1. cubic Mo3Al [Pm-3n], Pd diffusion by exchange with a vacancy, Mo sublattice, paired with V_Mo, rich limits at the elemental references or the onset of spontaneous vacancy formation, other compounds not considered: DFT (r2SCAN) (remark: this method missed its lab check; an upper bound; diffusion in real samples may be far faster) Q with thermal equilibrium vacancies (Mo-rich limit) 5.81 eV, Q with thermal equilibrium vacancies (Al-rich limit) 5.47 eV
2. R3m-phase InGaZnO4 doped on the Zn site at Ge/(Ge + Zn) = 11.1 at.% (1.4×10²¹ Ge atoms/cm³), Ga and Zn on distinct layers, neutral supercell dopants, host r2SCAN lattice constants, m site symmetry: DFT (r2SCAN) (remark: not checked against measurements) average relative change in lattice parameter for an unconstrained cell 0.368 %, eigenstrain along the c axis 0.570 %, eigenstrain perpendicular to the c axis 0.266 %, lattice strain Δa/a0 normalised by the number of dopant atoms per unit volume 2.70 Å^3, theoretical strain-only band gap change ΔEg on doping -0.048 eV
3. luzonite Ga3AlAs4 [P-43m], Pb on Ga's site, an ordered alloy: r2SCAN with HSE06 band edges (remark: such peaks were too low in GaN; this method missed its lab check on levels) luminescence peak if a centre of charge 0 captures a hole radiatively 1.09 eV
4. amorphous mixed oxide of indium, gallium and zinc in the atomic proportions 2:3:1, O atom (bonded to 1 In, 1 Ga and 1 Zn at 1.82 to 2.08 Å), no defects, quench #8: DFT (r2SCAN) (remark: such values missed their lab check; a learned potential made the glass) electric quadrupole coupling constant C_Q of the O-17 nucleus 5.46 MHz, quadrupolar asymmetry 0.19
5. ordered Hf0.5Zr0.5O2 [Pc], Al-Ta pair (Al(Zr)–Ta(Hf)), polar orthorhombic phase, alternating Hf/Zr (001) layers, charge state -2: DFT (r2SCAN) (remark: such values missed their lab check) O 1s binding energy shift relative to defect-free bulk in the initial-state approximation (single atom 4.2 Å from the defect centre) -0.62 eV
6. La at the Σ9 (114)[1-10] symmetric tilt grain boundary in bcc Mo, one solute atom per 0.84 nm²: RPBE (remark: only its sign in r2SCAN was checked against measurements) change in ideal work of separation per segregant atom, Rice-Wang thermodynamic model, segregant at its most favourable site on either fracture surface (negative if embrittling) -1.89 eV
7. Cu(iPr-amd) adsorbed on Al-terminated θ-CuAl2(001) precovered with 5.5 C2H5 per nm², 1.83 nm² cell, iPr-amd: N,N'-diisopropylacetamidinate: r2SCAN+rVV10//rev-vdW-DF2 (remark: the same calculation in rev-vdW-DF2 missed its lab check on clean surfaces; the surface itself rearranges; the layer rearranges into a higher form than its reference, and a lower one may exist; an adsorbed state may be short-lived) adsorption energy ΔE_ads (exothermic negative) -2.90 eV, ΔE_ads relative to the clean surface (positive = weaker adsorption) 1.78 eV
8. aqueous-phase Si–H scission by HF2⁻ in the Si(SiH3)3-H cluster model of Si, plus 4 explicit H2O, etchant conc. 1 M, proceeding associatively: ωB97M-V/SMD//B3LYP-D4 (remark: this method missed its lab check) ΔE_elec of the reactant complex vs. separated reactants -25.5 kJ mol⁻¹, ΔE_elec of TS1 (Si–F formation, 2 H transfers) vs. separated reactants 20.4 kJ mol⁻¹, ΔEel(separated reactants → intermediate adduct) 13.1 kJ mol⁻¹, E_elec of the Si–H cleavage/H-transfer transition state TS2 relative to the sum of the isolated reactant energies 61.6 kJ mol⁻¹, electronic energy change from the isolated reactants to the product complex -65.8 kJ mol⁻¹
9. amorphous mixed oxide of indium, gallium and zinc in the atomic proportions 5:1:6, O atom (bonded to 3 In; 2.65 Å from the defect) at an O vacancy holding one H (charge -1; as H on metal; the missing O was bonded to 3 In and 1 Ga; nearest metals In at 2.2 Å, In at 2.6 Å, Ga at 2.7 Å, In at 2.8 Å and In at 3.3 Å): DFT (r2SCAN) (remark: such values missed their lab check; a learned potential made the glass; it may ionize in a larger cell; metals trap two of the electrons, and in HSE06 such forms are almost never as stable as charge +1) electric quadrupole coupling constant C_Q of the O-17 nucleus 4.46 MHz, quadrupolar asymmetry 0.55
10. N2O(ads) → NO(ads) + N(ads) on Ru(0001) with 0.6 nm⁻² of preadsorbed para-cymene, 1.59 nm² cell, cymene: p-cymene: optB88-vdW//rev-vdW-DF2 (remark: the same calculation in rev-vdW-DF2 missed its lab check on clean surfaces' barriers; any barrier to entering the layer is left out) transition-state level on the energy profile, with the gas-phase reactant as zero -1.23 eV
11. single Ti adatom on monolayer WSe2: DFT (PBEsol) (remark: the same calculation in r2SCAN+rVV10 missed its lab check on barriers; a closer site of lower spin may have been missed) adatom migration barrier for hopping in the most favorable direction 0.558 eV
12. cubic Cu [Fm-3m], randomly distributed F_Cu substitutional defects, 12.0 defects per 100 lattice sites, static lattice, directionally averaged: r2SCAN + Kubo-Greenwood on PBEsol geometries (remark: the lattice partly rebuilt itself on relaxing) residual electrical resistivity 68.3 μΩ-cm, concentration-normalised residual resistivity of the defects 5.7 μΩ cm per % of sites